Formula & Space group & Theory & Shear modulus [GPa] & Young's modulus [GPa] \\
\hline
CaTi3O & Cmcm, No. 63 & GGA-PBEsol & 39 & 98 \\
InGeTe3 & P-31m, No. 162 & r2SCAN+rVV10 & 15 & 39 \\
Zr2Zn3Al & Pmm2, No. 25 & r2SCAN+rVV10 & 86 & 208 \\
Zr2Co & I4/mcm, No. 140 & GGA-PBEsol & 25 & 70 \\
BaAgO2 & P4/mmm, No. 123 & r²SCAN & 51 & 129 \\
CsPrZnTe3 & Cmcm, No. 63 & r²SCAN & 9 & 23 \\
Ta4Nb4Ru & C2/m, No. 12 & r²SCAN & 66 & 178 \\
Na2HgSiTe4 & I-42m, No. 121 & r2SCAN+rVV10 & 10 & 26 \\